Computed values

At the r2SCAN+rVV10 level, the reaction Si-Si + H2 → Si-H + H-Si of one molecule with one Si-Si bond in silicon-rich hydrogenated amorphous silicon nitride (SiN:H) with 13% H (modelled as Si52N56H16) (at one 2.6 Å bond picked for a low transition state, with the attacked Si bonded to 2 N and 2 Si, and the leaving Si to 1 N and 3 Si at angles of 109°, 112° and 126° to the bond, with the molecule beside it, before it reacts) (remark: the glass is a bond-switching model) shows a distance between the attacked and leaving Si atoms of 2.60 Å, a d(Si–H) between the attacked atom and the attacking atom from the molecule of 3.52 Å, a H–H separation between the attacking and transferring atoms of the molecule of 0.75 Å and a distance between the leaving Si and the transferred H of 4.04 Å.
According to r2SCAN+rVV10, the reaction Si-Si + HCl → Si-Cl + H-Si of one molecule with one Si-Si bond in SiOₓ glass (x = 1.5, simulated as Si₄₄O₆₆) (at one 2.37 Å bond picked as typical, with the attacked Si bonded to 3 O and 1 Si, and the leaving Si to 2 O and 2 Si at angles of 99°, 109° and 117° to the bond, with the molecule beside it, before it reacts) (remark: the glass is a bond-switching model) has a distance between the attacked and leaving Si atoms of 2.39 Å, a separation between the Si under attack and the incoming molecule's Cl of 3.14 Å, a Cl(molecule)–H(transferred) distance of 1.32 Å and a distance between the leaving Si and the transferred H of 3.33 Å.